First-principles data

Crystal & Space group & Case & Theory & Remark & Quadrupole coupling eQVzz/h of ²⁷Al [MHz] & Net spin on the atom (in its Voronoi cell) [electrons] \\
\hline
aluminum nitride & - & O–O complex (O_N–O_N), charge +1, spin 1/2, about Cs symmetry, nucleus: Al with 3 N at 1.85 to 1.88 Å and 1 O at 1.87 Å, 3.21 Å from the atom with the most spin, mean of 2 alike & PBEsol on HSE06 geometries & this charge is never the stable one & 10.2 & 0.012 \\
α-aluminium oxide & R-3c & F–Y complex (F_O–Y_Al), charge 0, spin 1/2, about C1 symmetry, nucleus: Al with 5 O at 1.78 to 2.11 Å, 2.73 Å from the atom with the most spin & PBEsol on HSE06 geometries & this charge is never the stable one & -11.4 & 0.277 \\